## Ga dangling bond with N_3 back-bonding and an added O, near the Al2SiO5-on-GaN(0001) interface, 0.8 Å into the GaN from interface 1, the Ga face, (0001), of GaN against Al2SiO5
r2SCAN results
remark: one site in one model; shallow levels aren't counted; a lower structure may be missing; the passivant also bonds to other atoms; includes a wider rearrangement of the stack
q(EF = E_VBM), GaN: 1 e
q (EF at GaN CBM): -1 e

## an O vacancy with added H near the interface of SiO2 on the polar faces of GaN, 1.2 Å into the amorphous SiO2 from interface 1, the Ga face, (0001), of GaN against SiO2
HISS results
remark: one site in one model; shallow levels aren't counted; the passivant doesn't stay bonded at the defect; includes a wider rearrangement of the stack
q(EF = E_VBM), GaN: 3 e
q (EF at GaN CBM): -1 e